1. BaPtSi₃ (#107), La substitutional on Ba (LaBa), sublattice concentration 1/5: r²SCAN unit-cell parameter a 4.414 Å, c 9.963 Å, avg. dopant–NN distance (17 neighbors) 3.333 Å, change in average atomic volume -1.529 %
2. CoCu₃ (#221): GGA-PBEsol unit-cell parameter a 3.545 Å, density 9.306 g cm⁻³, mean nearest-neighbour (NN) spacing 2.506 Å, minimum distance between any two atoms 2.506 Å
3. ordered GeS₀.₅Se₀.₅ (#11): rev-vdW-DF2 unit-cell parameter a 4.359 Å, unit-cell parameter b 3.790 Å, c 10.79 Å, density 4.776 g cm⁻³, mean nearest-neighbour (NN) spacing 2.492 Å, lattice angle β of the conventional cell 90.70 deg
4. SbPO₄ (#11), Si substitutional on P (SiP), sublattice concentration 1/4: PBE+D3(BJ) unit-cell parameter a 4.745 Å, unit-cell parameter b 6.819 Å, c 4.993 Å, avg. dopant–NN distance (4 neighbors) 1.646 Å, change in average atomic volume -1.369 %
5. CuPt-ordered Al₀.₅Ga₀.₅As (#160): GGA-PBEsol unit-cell parameter a 4.011 Å, c 19.65 Å, density 4.486 g cm⁻³, mean nearest-neighbour (NN) spacing 2.455 Å, average nearest-neighbor distance around Al (CN = 4) 2.456 Å
6. Ta₃CN₂ (#44): GGA-PBEsol unit-cell parameter a 5.822 Å, unit-cell parameter b 9.003 Å, c 5.257 Å, density 14.05 g cm⁻³, mean nearest-neighbour (NN) spacing 2.086 Å, minimum distance between any two atoms 2.036 Å
7. In, film, in (0001) orientation,, thickness: approx. 14 Å: GGA-PBE unit-cell parameter a 3.353 Å, mean nearest-neighbour (NN) spacing 3.353 Å, vertical distance between the top and bottom atoms 11.25 Å
8. PbS2 (I4/mcm), Br substituting for S, 1 in 16: GGA-PBEsol unit-cell parameter a 6.133 Å, c 7.444 Å, mean nearest-neighbor distance d_NN of the dopant site 2.786 Å, change in average atomic volume 1.998 %
9. HfSeTe (#156), Sb substitutional on Se (SbSe), sublattice concentration 1/9: PBE+D3(BJ) unit-cell parameter a 3.793 Å, c 6.384 Å, avg. dopant–NN distance (3 neighbors) 2.837 Å, change in average atomic volume 0.142 %
10. MoHfS₄ (#187), Bi substitutional on S (BiS) (next to 3 Mo), 6.25% Bi substitution: PBE+D3(BJ) unit-cell parameter a 3.358 Å, c 11.97 Å, avg. dopant–NN distance (3 neighbors) 2.889 Å, change in average atomic volume 1.586 %
11. Li₄RhH₄ (#87), Pd substitutional on Rh (PdRh), sublattice concentration 1/4: GGA-PBEsol unit-cell parameter a 6.222 Å, c 4.033 Å, avg. dopant–NN distance (4 neighbors) 1.798 Å, change in average atomic volume 0.267 %
12. LaPt₂Si₂ (#129), Pd substitutional on Pt (PdPt) (4-fold site), 25% Pd substitution: GGA-PBE unit-cell parameter a 4.324 Å, c 9.885 Å, avg. dopant–NN distance (4 neighbors) 2.511 Å, change in average atomic volume 0.069 %